DFT results

## amorphous In-Ga-Zn oxide (In:Ga:Zn = 1:4:1), O atom (neighbours Ga at 1.86 Å (which has 5 O), Ga at 2.05 Å (5 O), In at 2.13 Å (5 O); 1.92 Å from the defect) at an O vacancy (charge +2; the missing O was bonded to 3 Ga; nearest metals Ga at 1.8 Å, Ga at 2.1 Å, Ga at 2.3 Å, In at 2.8 Å and Ga at 3.3 Å), 1 eV broadening, energy scale calibrated to ZnO's measured peak
r²SCAN with half a core hole results
remark: not checked against measurements; a learned potential made the glass; includes a lasting rearrangement of the glass
absolute height of the 1st of 3 peaks in the oxygen K-edge absorption spectrum: 1.18 Mb
X-ray absorption cross-section σ at the 2nd of 3 O K-edge peaks: 0.82 Mb
σ_peak (O K-edge XAS, peak 3 of 3): 0.49 Mb

## bare c(4×4)β-reconstructed GaAs(001) surface, reaction In(CH3)3(g) → In(CH3)2* + CH3* (dissociative adsorption) at the two atoms of one dimer (bare As and bare As), for the centre dimer of a block in a cell of 1.28 nm²
r²SCAN+rVV10 results
remark: this method missed its lab check on barriers
activation barrier from the adsorbed state: 1.09 eV
apparent activation energy (TS relative to the separated reactants): 0.48 eV
reverse activation energy: 1.92 eV
overall reaction barrier, maximum energy rise from any state to a subsequent state: 1.09 eV

## Sc at the grain boundary of a Σ7 (321)[1̄11] symmetric tilt bicrystal of bcc Mo, solute in place of Mo, solute density per area 2.69 nm⁻²
r²SCAN + Landauer transport results
remark: this method missed its lab check on pure metals' clean boundaries; the solute changed the boundary's structure; may not be converged
impurity-induced excess boundary resistance (resistance × area): 0.162 fΩ m²
resistance-area product: 0.928 fΩ m²
average probability of electron reflection: 52.5 %
area-normalized Landauer conductance: 0.5655 ×10¹⁵ S/m²

## aqueous Zr–O cleavage reaction between NH₂OH (reacting at its O site) and Zr(OH)₃-OZr(OH)₃ (a molecular model of ZrO₂), 3 additional explicit water molecules, 1 M etchant, pathway in which the metal first binds the incoming group
ωB97M-V/C-PCM//B3LYP-D4 results
remark: this method missed its lab check; the change with temperature is unreliable; the metal has fewer neighbors than in many solids, so may react far more easily than its film; the metal may hold too few waters; ωB97M-V's barriers on metals are below measured ones; forms with a further bridge, which can be much lower, were left out
log10(k_Eyring/s⁻¹) per bond at 80 °C with 1 mol/L etchant: 3.1